DFT results

compound; system; theory; remark; result
amorphous InGaZnO4 with 6.9 OH per nm²; "reaction O-H* + O-GaMe2* → (O)2GaMe* + CH4 (later ligand exchange; following O-H* + GaMe3 → O-GaMe2* + CH4; the grafted Ga is bonded to two O of the surface), 1.16 nm² cell"; r2SCAN+rVV10; "not checked against measurements; one patch of a glass that a learned potential made; other bonds change too"; "ΔE_rxn (separated products) 0.55 eV; reaction energy to the adsorbed products, before desorption 0.35 eV; product desorption energy 0.20 eV"
SiFI3(a) → SiFI2(a) + I(a) on the Si-terminated (110) face of Mo3Si; -; rev-vdW-DF2; not checked against measurements; reaction energy with each species adsorbed separately -0.54 eV
loss of one H atom from adsorbed HCOOH to the Mo(110) surface, leaving HCOO* and H*; -; r2SCAN+rVV10//rev-vdW-DF2; not checked against measurements; reaction energy with each species adsorbed separately -1.24 eV
the reaction BCl3* → BCl2* + Cl* on Ru(0001); -; optB88-vdW//rev-vdW-DF2; not checked against measurements; reaction energy with each species adsorbed separately -0.93 eV
reaction Ti(N(CH3)2)2Cl2* + SiI3* → Ti(N(CH3)2)2Cl* + SiClI3* on Si-terminated C54-TiSi2(111); -; r2SCAN+rVV10//rev-vdW-DF2; this method puts whole depositions too far uphill; reaction energy with each species adsorbed separately 1.44 eV
the reaction Ir(CH2CCH2)(CO)3* → Ir(CO)3* + CH2CCH2* on Ir(111); -; optB88-vdW//rev-vdW-DF2; this method puts whole depositions too far uphill; reaction energy with each species adsorbed separately -0.24 eV
SiI2_ads → SiI_ads + I_ads on silicon-terminated NbSi2(10-12); -; rev-vdW-DF2; "not checked against measurements; the surface itself rearranges; a pose with a barely broken bond is lower"; reaction energy with each species adsorbed separately -0.95 eV
otherwise H-terminated Si(001)-(2×1); reaction GaCl3(g) → GaCl2* + Cl* (dissociative adsorption) at the two atoms of one dimer (bare Si and bare Si), slab model with a 2.36 nm² lateral cell; HSE06-D3(BJ)//r2SCAN+rVV10 with a ωB97M-V cluster correction; not checked against measurements; E_rxn (product vs. separated reactants) -2.96 eV
amorphous SiO2 with 4.1 OH per nm²; "reaction Mo(CO)6 → Mo(CO)5* + CO at a full inhibitor layer of butyltrihydroxysilane (bound by Si(nBu)(OH)3 + H* → SiC4H11O2* + H2O; 2.8 per nm²), less one molecule per cell,, 1.45 nm² cell"; r2SCAN+rVV10; "not checked against measurements; one patch of a glass that a learned potential made; the separated products may be too high; the slab has a lower form"; overall energy change of reaction from isolated reactants to isolated products 0.50 eV
bare W(110); "reaction SiH2(NEt2)2 → SiH(NEt2)2* + H* (SiH2(NEt2)2 = bis(diethylamino)silane) at a full inhibitor layer of aniline (bound by aniline → C6H6N* + ½ H2; 2.0 per nm²), 1.48 nm² cell"; r2SCAN+rVV10; not checked against measurements; reaction energy with the products still adsorbed, referenced to the separated reactants -2.56 eV
reaction C6H6* → CHCHCHCHCHCH* on Rh(111); -; optB88-vdW//rev-vdW-DF2; not checked against measurements; reaction energy with each species adsorbed separately 0.89 eV
Ge(110) surface with its remaining dangling bonds terminated by H; "reaction SnH3* → SnH* + H2(g) (elimination from an adsorbed fragment; the group's H leaves with one of its own H atoms) at two bonded surface atoms (Ge-SnH3 and Ge-H), slab model with a 1.36 nm² lateral cell"; r2SCAN+rVV10; "not checked against measurements; the surface rearranged as it relaxed"; "ΔE_rxn (separated products) 0.48 eV; reaction energy to the adsorbed products, before desorption 0.40 eV; product desorption energy 0.07 eV"
clean Cu(111); "reaction HfCl4 → HfCl3* + Cl* at a full inhibitor layer of butyl(dimethylamino)dimethylsilane (bound by SiMe2(nBu)(NMe2) → SiC8H20N* + ½ H2; 1.3 per nm²), 1.48 nm² of surface per supercell"; r2SCAN+rVV10; not checked against measurements; reaction energy with the products still adsorbed, referenced to the separated reactants -0.97 eV
the reaction IrCp(CO)* → Ir(CO)* + (Cp)* on Al/Ir-terminated IrAl(110); -; rev-vdW-DF2; this method puts whole depositions too far uphill; reaction energy with each species adsorbed separately 0.52 eV
SiClF* -> SiCl* + F* on δ-Ni2Si(100) with Ni termination, in the b < a < c setting; -; r2SCAN+rVV10//rev-vdW-DF2; not checked against measurements; reaction energy with each species adsorbed separately 0.86 eV
amorphous Si3N4 with 4.3×10¹⁴ cm⁻² NH2 and 4.3×10¹⁴ cm⁻² NH; "reaction N-H* + MoO2Cl2 → N-MoO2Cl* + HCl at a full inhibitor layer of 1,2,4-triazole (bound by triazole + NH2* → C2H2N3* + NH3; 3.4 per nm²), 1.16 nm² of surface per supercell"; HSE06-D3(BJ)//r2SCAN+rVV10; "not checked against measurements; its edge-sharing tetrahedra may be unusually reactive; one patch of a glass that a learned potential made; other bonds change too; the slab has a lower form"; "reaction energy with the products still adsorbed, referenced to the separated reactants -0.31 eV; overall energy change of reaction from isolated reactants to isolated products 0.52 eV"
cleavage of SiH3CH3* into CH3* and SiH3* on MnP-type RhSi(011) terminated by Si (axis convention b < a < c); -; RPBE//rev-vdW-DF2; not checked against measurements; reaction energy with each species adsorbed separately -0.95 eV
bond-breaking step that turns adsorbed SiCl2F into adsorbed SiClF plus chlorine adatom on Ni/Si-terminated NiSi(111); -; r2SCAN+rVV10//rev-vdW-DF2; not checked against measurements; reaction energy with each species adsorbed separately -0.61 eV
the reaction Ti(Cp)* → Ti(cyclo[CCHCHCHCH])* + H* on Al-terminated γ-TiAl(110); -; RPBE//rev-vdW-DF2; this method puts whole depositions too far uphill; reaction energy with each species adsorbed separately 0.52 eV